| Formula | Space group | Case | Theory | Remark | Surface energy per unit area [J m⁻²] |
|---|---|---|---|---|---|
| BaPt5Ge2 | Immm | (110) surface | r2SCAN | - | 0.84 |
| KLiZn₃O₄(010) surface | Cm | - | r2SCAN | - | 1.00 |
| AcN | P63mc | (0001) surface | r2SCAN+rVV10 | may be polar | 0.92 |
| Cr₂AlC MAX phase(0001) surface | - | spin-paired calculation | PBEsol | - | 2.59 |
| HgIn₄Te₃(111) surface | P2/c | - | r2SCAN+rVV10 | - | 0.41 |
| Zr₃AlO(110) surface | Pm3̄m | - | r2SCAN | - | 1.57 |
| Sc₂PtGe(001) surface | P2₁/m | - | r2SCAN | - | 1.32 |
| Na₂Se₂(213̄0) surface | P6₃/mmc | - | r2SCAN | - | 0.36 |
| CuZn₂AlSe₄(001) surface | I4̄2m | - | r2SCAN | - | 0.57 |
| cyclododecasulfur (S) | - | (111) facet | r2SCAN+rVV10 | - | 0.14 |
| NdBrF₂(0001) surface | R3̄m | - | r2SCAN+rVV10 | - | 0.10 |
| CuIn3Se5 | P1 | (100) surface | r2SCAN | - | 0.46 |
| KZn₂(BO₃)Br₂(0001) surface | R32 | same orientation, cut at a different position | r2SCAN | may be polar | 1.06 |
| RbV₃O₈(102̄) surface | P2₁/m | - | r2SCAN | - | 0.30 |
| Ag₂ZnMnO₄(010) surface | P2/c | - | r2SCAN+U | - | 0.88 |
| Li₂(OH)I(011) surface | Pnma | - | r2SCAN+rVV10 | - | 0.33 |
| Co₈N(110) surface | Fm3̄m | - | r2SCAN | - | 2.27 |
| Zr₄Al₂S(103) surface | I4̄2d | - | r2SCAN | - | 1.53 |
| wurtzite LiCl(112̄0) surface | - | - | r2SCAN | - | 0.26 |
| Sr₂LaN₂(0001) surface | R3̄m | - | r2SCAN | - | 0.42 |
| Ta₄W(121) surface | I4/m | - | PBEsol | - | 2.81 |
| Pd₄Te(010) surface | Fdd2 | - | r2SCAN | - | 0.88 |
| Ni₈Ir₃(111) surface | C2/m | - | r2SCAN | - | 2.50 |
| Mg₂CdSe₃(133̄) surface | Cc | - | r2SCAN | - | 0.49 |